r2SCAN meta-GGA gives CsNaPd4As4 (C2/m) a mean atomic volume of 23 Å^3/atom. r2SCAN+rVV10 gives Ba2AgAlSi2 (P-4m2) a computed bandgap energy of 0.0 eV. HSE (33% exact exchange) defect energies with PBEsol corrections in mass action predicts that InAs with 47% GaAs, doped with 10^18.6 cm⁻³ Zn, grown at 700 °C with anion share 0.8 has a log₁₀ of the hole density in cm⁻³ of 18.60. r2SCAN meta-GGA predicts that AlRhSi (Pnma) has a net spin moment of 0.0 μB/atom. HSE06 hybrid DFT gives the Si(111) surface with 2/3 ML H and 1/3 ML SH at a strain of −2.3% an ionization energy I of 5.03 eV and an E_vac − E_CBM of 4.17 eV. r2SCAN meta-GGA gives In2Hf3N2 (R-3m) a mean atomic volume of 16 Å^3/atom. r2SCAN meta-GGA predicts that TiV2Ru5Ge2 (P4/nmm) has a mean atomic volume of 14 Å^3/atom. B3LYP-D3(BJ) saddle energies with OrbMol vibrations in transition-state theory and a hole-coating simulation gives SiH2Cl2 at a temperature of 160 °C a log10 of the exposure required to coat the hole, in Pa·s of 1.67. r2SCAN meta-GGA predicts that orthorhombic MgSiN2 has a formation enthalpy of -1.4 eV atom⁻¹. r2SCAN meta-GGA predicts that Pd3As (I-4) has a mean atomic volume of 15 Å^3/atom. HSE06 with PBEsol spin-orbit and vibrational shifts gives Cu2O, doped with 10^18 cm⁻³ N, grown at 1100 °C with anion share 1 and 10^−2 bar of hydrogen, annealed at 400 °C (remark: hydrogen from H2 or its compound with the anion, whichever gives it the lower chemical potential) an acceptor level measured from the valence-band edge of 0.535 eV. VASP (PBE-TS) predicts that ferrierite-type SiO2 at 270 K and 3 bar (Kr alone) has a barrier for diffusion through the framework of 3.89 RT and a decimal logarithm of the adsorption Henry coefficient in mmol·g⁻¹·bar⁻¹ of 2.11. r2SCAN meta-GGA gives Sr2PO3N (C2/m) a mass density of 4.62 g/cc, an energy relative to competing phases of 62 meV atom⁻¹ and a cohesive energy of 5.48 eV atom⁻¹. r2SCAN+rVV10 predicts that the (0001) surface of TlZrSe2 (P-3m1) (another cut) has a surface formation energy of 0.4 J m-2. r2SCAN meta-GGA predicts that LaThCu4 (P6/mmm) has a computed bandgap energy of 0.0 eV. r2SCAN meta-GGA predicts that Rh2LaSi2 (I4/mmm) has a mass density of 7.56 g/cc, an energy relative to competing phases of -62 meV atom⁻¹, a cohesive energy of 5.95 eV atom⁻¹ and a total DOS at the Fermi energy of 0.50 per eV per atom. r2SCAN meta-GGA predicts that pyrochlore Ti2Y2O7 has a net spin moment of 0.0 μB/atom. r2SCAN meta-GGA gives CoP2 (Pnnm) a formation enthalpy of -0.5 eV atom⁻¹. VASP (r2SCAN) predicts that GaAs doped with germanium to a concentration of 1×10¹⁵ cm⁻³ at a strain of +0.5% (remark: the next with an even envelope) has an energy gap to the next level of 19.9 meV. DFT (PBE) predicts that ZnPt2 (I4/mmm) has a mean atomic volume of 15 Å^3/atom. r2SCAN meta-GGA predicts that the Rh2TbSi2(001) surface (I4/mmm) (another cut) has a work function of 2.8 eV. Our DFT code (PBEsol) predicts that Si: silicon with 1 C added and 3 Si removed, in charge state −2, structure a87038 has a relative energy (starting structure = 0) of -0.19 eV. r2SCAN meta-GGA gives Sn4Au3Ag5O12 (P-62m) (wavelength: 633, thickness: 10) an a* (CIE 1976 L*a*b*) of 0.00, a CIE 1976 colour parameter b* of -2, a CIELAB chroma of 2, a flat-surface solar absorptance of 81 %, a luminous transmittance in daylight (10 nm film) of 80 % and a photon-energy span of the hyperbolic band of 0.00 eV. HSE (33% exact exchange) with charged-cell correction gives GaAs grown in a hydrogen ambient (10^−1 bar, 650 °C, anion share 0.57) with Be at a doping level of 10^19.22 cm⁻³ and given a post-growth anneal at 550 °C an acceptor level measured from the valence-band edge of 0.0205 eV.